Computed values

Compound, System, Theory, Remark, Result
gaseous trimethylindium (InMe3), "C atom (bonded to 3 H and In; one of 3 alike), isolated molecule", r2SCAN ΔSCF on r2SCAN+rVV10 geometries, "its lab check passed, but lacked some of these elements", carbon 1s ionisation energy referred to the vacuum level and calibrated against one measured line 289.35 eV; C 1s binding energy shift relative to C bonded to 4 H in gas-phase CH4 -1.49 eV; initial-state C 1s chemical shift referenced to C bonded to 4 H atoms in the free CH4 molecule -0.14 eV; final-state relaxation contribution to the C 1s chemical shift from carbon bonded to 4 hydrogen atoms in the free CH4 molecule -1.35 eV
"dehydrated a-SiO2 (strained, exposed Si sites, 1.4 free OH nm⁻²)", "C atom (in C3H7Cl2Si; bonded to 2 H and 2 C) of reacted Si(nPr)Cl3 (split into C3H7Cl2Si (on O) and Cl (on Si)), coverage 0.69 per nm²", PBEsol ΔSCF on r2SCAN+rVV10 geometries, "its lab check passed, but had no case like this; one small patch, and a learned potential made the glass; the surface is metastable, as it has a lower form; other products may be lower", "C 1s binding energy (referenced to the vacuum level of the adsorbate-free surface, calibrated to one measured line) 290.65 eV"
Ru(0001) with one hcp-bound O atom per four top-layer Ru atoms (2×2 periodicity), "C atom (in CO; bonded to O, and to Ru of the surface) of reacted Cr(CO)6 (split into C5CrO5 (on Ru) and CO (on Ru)), coverage 0.99 per nm²", PBEsol ΔSCF on r2SCAN+rVV10 geometries, "its lab check passed, but had no case like this; other products may be lower", C 1s core-level binding energy relative to E_F (calibrated against one experimental peak) 285.68 eV
gaseous isopropylamine (iPrNH2), "C atom (bonded to 3 H and C; one of 2 alike), isolated molecule", RPBE ΔSCF on r2SCAN+rVV10 geometries, -, carbon 1s ionisation energy referred to the vacuum level and calibrated against one measured line 290.42 eV; C 1s binding energy shift relative to C bonded to 4 H in gas-phase CH4 -0.42 eV